Computed values

We ran r2SCAN+SOC on V3Cr3Sn2 in R32 and found that its orbital moments (spins along [4 −4 1], V) is -0.022 μB, its orbital moments (spins along [4 −4 1], Cr) is -0.009 μB and its orbital moments (spins along [110], Cr) is -0.010 μB.
We ran r2SCAN+SOC on Na4MnIn3Se8 in R-3m and found that its orbital moments (spins along c, Mn) is 0.018 μB and its orbital moments (spins along a, Mn) is 0.017 μB.
When RhPd5 in P4/mmm is calculated with r2SCAN+SOC, the orbital moments (spins along c, Rh) is 0.105 μB and the orbital moments (spins along [110], Rh) is 0.103 μB.
We ran r2SCAN+SOC on Na2MnTe2 in Ibam and found that its orbital moments (spins along [−0.12 1 0], Mn) is 0.039 μB and its orbital moments (spins along [1 0.04 0], Mn) is 0.036 μB.
We ran r2SCAN+SOC on Fe4Co8AlSi3 in R-3m and found that its orbital moments (spins along c, Al) is -0.002 μB and its orbital moments (spins along a, Al) is -0.002 μB.
We ran r2SCAN+SOC on YMnGa2 in Cmcm and found that its orbital moments (spins along a, Y) is -0.005 μB, its orbital moments (spins along a, Mn) is 0.009 μB and its orbital moments (spins along c, Mn) is 0.010 μB.
We ran r2SCAN+SOC on Y2VIr4Si3 in P-4m2 and found that its orbital moments (spins along c, Y) is -0.026 μB, its orbital moments (spins along c, V) is -0.041 μB, its orbital moments (spins along [110], Y) is -0.006 μB and its orbital moments (spins along [110], V) is -0.075 μB.
We ran r2SCAN+SOC on ScMn2Pd9 in P4/mmm and found that its orbital moments (spins along c, Mn) is 0.013 μB and its orbital moments (spins along a, Mn) is 0.012 μB.
We ran r2SCAN+SOC on FeIr2 in Cmcm and found that its orbital moments (spins along [0 −0.22 1], Fe) is 0.095 μB and its orbital moments (spins along [0 0.45 1], Fe) is 0.100 μB.
When Cs2TcIBr5 in I4mm is calculated with r2SCAN+SOC, the orbital moments (spins along c, Tc) is 0.023 μB and the orbital moments (spins along a, Tc) is 0.053 μB.
We ran r2SCAN+SOC on VFeRuGe in F-43m and found that its orbital moments (spins along c, Fe) is 0.037 μB, its orbital moments (spins along c, Ru) is 0.006 μB and its orbital moments (spins along a, Fe) is 0.037 μB.
We ran r2SCAN+SOC on Fe2Rh2Pt5 in Fmmm and found that its orbital moments (spins along c, Fe) is 0.065 μB, its orbital moments (spins along c, Rh) is 0.034 μB, its orbital moments (spins along b, Fe) is 0.071 μB and its orbital moments (spins along b, Rh) is 0.026 μB.